Simulation summary

r2SCAN run on Cu2Sb-type MnAlGe (P4/nmm) finished: largest local moment = 2.56 μB, saturation magnetization = 0.62 T, absolute DOS spin polarization at E_F = 45 %, energetic preference for ferromagnetism over the lowest-lying alternative ordering = 24 meV per magnetic atom [experiment: ordered moment 1.7 μB (Cu2Sb type, for Mn, M(I) site), saturation magnetisation 0.36 T]
r2SCAN run on monoclinic ZrO2 (P21/c) finished: net magnetization = 0.00 Bohr magnetons per atom
r2SCAN+rVV10 run on MgSO3·5H2O (P1, no. 1) finished: computed direct band gap = 5.65 eV
r2SCAN linear response, mean field run on YbCrAs (ytterbium chromium arsenide) (P4/nmm, no. 129) finished: linear-response MFA antiferromagnetic transition temperature T_N = 1779 K